{"formula": "Pt2In3", "sg": "P-3m1", "case": "Li substituting for In (11-fold site), 1 in 18", "xc": "DFT-r2SCAN", "remark": "doubtful", "substitution energy [eV]": -0.32}
{"formula": "LiAgCuTaTe4", "sg": "P222", "xc": "MS1", "direction-averaged hole mass m_h (harmonic mean) [mₑ]": 0.494}
{"formula": "Na2MgSnSe4", "sg": "I-4", "xc": "DFT-PBEsol", "lattice constant a [Å]": 6.895, "lattice parameter c [Å]": 9.646, "density [g/cm^3]": 3.656, "mean nearest-neighbour (NN) spacing [Å]": 2.634, "minimum interatomic distance [Å]": 2.537}
{"formula": "tetragonal In₂PAs", "sg": "#123", "case": "Sb-for-As substitution (Sb_As), sublattice concentration 1/8", "xc": "r²SCAN+SOC", "remark": "doubtful: it includes the strain energy of another functional's geometry", "substitution energy [eV]": 0.59}